Compound; Space group; Case; Functional; Remark; Result
adsorbed HCl on clean ZrN(100); -; coverage 0.73 per nm², reacted: split into Cl (on Zr) and H (on Zr), 1 Cl-H bond opened; r2SCAN+rVV10; "this method missed its lab check; the program warned about an electronic state"; reactive chemisorption energy, gas-phase reference (negative = exothermic) -2.86 eV
bare Ru(0001); -; N atom (bonded to N and C, and to 2 Ru of the surface) of intact adsorbed benzotriazole, coverage 0.99 per nm²; RPBE ΔSCF on r2SCAN+rVV10 geometries; its lab check passed, but had no case like this; nitrogen 1s electron binding energy below the Fermi level after calibration against a single experimental peak 398.88 eV
Si–O scission by 2 HF(aq) in the Si(OSiH3)(OH)2-OSiH3 cluster representing SiO2; -; 3 extra explicit H2O, [preassociated etchant] = 1 M, associative alternative to the lowest-energy path found; ωB97M-V/C-PCM//B3LYP-D4; this method missed its lab check; activation free energy at 25 °C (largest rise from the reactants or any earlier minimum) 67.8 kJ/mol
a free-standing (001) film of 4 cation layers cut from tetragonal (P42/nmc) HfO2; -; indexed on a 3.6 × 3.6 × 5.2 Å cell, bare; r2SCAN+rVV10; "the same calculation in HSE06 missed its lab check; it may have no barrier to the lower form; only metastable; the k-mesh can miss a band edge"; ionization energy from the bulk VBM averaged over both surfaces 8.18 eV
amorphous WO3 with an OH density of 4.1 nm⁻², as a model of native W oxide; -; "tricarbonyl(trimethylenemethane)ruthenium adsorbed on a full inhibitor layer of butylphosphonic acid (bound by BuPO3H2 + OH* → PC4H10O3* + H2O; 1.4 per nm²), 1.46 nm² periodic slab model"; transition-state theory on rev-vdW-DF2//r2SCAN+rVV10; "not checked against measurements; one patch of a glass that a learned potential made; with estimated vibrations"; "E_a(molecular desorption, 250 °C) in the Arrhenius rate law 0.52 eV; log10 of the molecular desorption rate constant in s⁻¹ at 150 °C 11.4; log10 of the molecular desorption rate constant in s⁻¹ at 250 °C 12.6"
Si(111) with a full monolayer of H in on-top sites; -; "band of the bend of SiH bonded to three Si (mixed with the symmetric Si-C stretch of CH3 bonded to Si; 9 modes per cell) at the reacting site after the step Si-H* + SiMe3(NMe2) → Si-SiMe3* + HNMe2, slab model with a cell area of 1.2 nm²"; rev-vdW-DF2; the product may have lower forms; ω_harm (intensity-weighted mean) 612 1/cm
cubic Y2O3; No. 206; O–O defect pair (O_i–O_i), ground-state structure at each charge state q; r2SCAN meta-GGA; "the pair may not be bound; one charge would lose its carrier to a band; not checked against measurements"; "(2+/+) level relative to the valence band maximum -0.26 eV; ∂(ε(+2/+1) − E_VBM)/∂P -11 meV/GPa; pressure coefficient of the depth of the (+2/+1) charge transition level below the conduction band edge 38 meV/GPa"
bare TiN(100) slab; -; "tetrakis(dimethylamido)hafnium adsorbed on a full inhibitor layer of ethanol (bound by EtOH → C2H5O* + ½ H2; 6.7 per nm²), less one molecule per cell,, 1.78 nm² periodic slab model"; transition-state theory on r2SCAN+rVV10; "not checked against measurements; with estimated vibrations"; log10 of the molecular desorption rate constant in s⁻¹ at 150 °C 11.7
clean (0001) facet of α-Al2O3; -; reaction Al(dmae)* + Hdmae(g) → Al(dmae)2* + H* (on O) (dmae = 2-dimethylaminoethoxide) at a top Al atom (originally bonded to 3 O), in-plane supercell area: 1.37 nm2; ωB97M-V//r2SCAN+rVV10; "not checked against measurements; crowded by its periodic images"; ΔE of ligand uptake -3.55 eV
one Au atom on free-standing monolayer 1T-TiS2 with two S vacancies, one in each face and as close as they can be; -; where it lands; r2SCAN+rVV10; this method missed its lab check; vertical distance from the sheet midplane 1.52 Å
indium phosphide InP; No. 216; ordered alloy with sulfur at a site fraction x = 1/8 on the phosphorus sublattice, electrically neutral F-43m cell of In8P7S, shear loading along [11-2] on (111), fully relaxed apart from the imposed shear; r2SCAN meta-GGA; -; "elastic strain energy per atom at a shear strain of 1.4% 0.3 meV/atom; elastic strain energy per atom at a shear strain of 3.5% 1.9 meV/atom; elastic strain energy per atom at a shear strain of 7% 7.0 meV/atom; elastic strain energy per atom at a shear strain of 10.5% 14.7 meV/atom; elastic strain energy per atom at a shear strain of 14% 24.3 meV/atom; elastic strain energy per atom at a shear strain of 17.5% 35.3 meV/atom"
an isolated pair of neutral N and Pd atoms; -; lowest electronic state found, spin-unrestricted; scalar-relativistic r2SCAN; -; "N_α − N_β at R = 0.2 Å 3; N_α − N_β at R = 0.25 Å 3; N_α − N_β at R = 0.3 Å 3; N_α − N_β at R = 0.35 Å 3; N_α − N_β at R = 0.4 Å 3; N_α − N_β at R = 0.45 Å 3"